Simulation summary

[r²SCAN] CaWO3 [Pm-3m]: lattice parameter a = 3.950 Å, calculated density = 7.328 g/cm3, average nearest-neighbor distance ⟨dNN⟩ = 2.138 Å, minimum first-shell distance around O = 1.975 Å, maximum first-shell bond length around oxygen = 1.975 Å
[GGA-PBEsol] Sr2Pb2ZrSnTi2O12 [I4mm, no. 107], biaxially strained by -3% in the (110) plane: lattice parameter a = 5.629 Å, c-axis lattice parameter = 15.79 Å, calculated density = 7.227 g/cm3, average nearest-neighbor distance ⟨dNN⟩ = 2.073 Å, minimum first-shell distance around Ti = 1.806 Å, maximum first-shell bond length around titanium = 2.043 Å